When SiCl4 adsorbed on Cu(111) is calculated with rev-vdW-DF2, the longest Cl-Si bond length in the adsorbate is 2.04 angstrom.
When SiCl4 adsorbed on (111)-oriented NiSi with Ni/Si termination after predeposition of 2.6 Si atoms/nm² (1.16 nm² cell) is calculated with rev-vdW-DF2, the longest Cl-Si bond length in the adsorbate is 2.04 angstrom.